Simulation summary

We ran DFT-r2SCAN on ZnB₂S₄O₁₆ in P2₁/c and found that its electron effective mass m* is 0.77 m₀.
We ran r2SCAN+rVV10 on Ba₄CaS₅ in R3̄m and found that its C11 is 81.3 GPa, its C12 is 28.1 GPa, its C13 is 35.7 GPa, its C33 is 79.2 GPa, its C44 is 37.9 GPa and its C14 is 11.1 GPa.